rev-vdW-DF2 predicts that an ordered monolayer of the sulfonic acid C10H5F17O3S (R-SO3H → RSO3* + ½ H2, R = 1H,1H,2H,2H-perfluorodecyl) on (100) face of bare copper (Γ = 2.25 molecules nm⁻², 1/cell) (remark: this kind of calculation missed its lab check) has a monolayer thickness (from the uncoated surface's top atom to the molecules', not counting H) of 11.7 Å.
rev-vdW-DF2 predicts that an ordered monolayer of the phosphonic acid C10H6F17O3P (R-PO(OH)2 → RPO3H* + H*, R = 1H,1H,2H,2H-perfluorodecyl, H* on a surface anion) on pristine (110) surface of rutile SnO2 (Γ = 3.11 molecules nm⁻², 2/cell) (remark: this kind of calculation missed its lab check; sensitive to the slab's thickness; a proton has passed between the heads, so the equation gives their average form) has a monolayer thickness (from the uncoated surface's top atom to the molecules', not counting H) of 13.5 Å.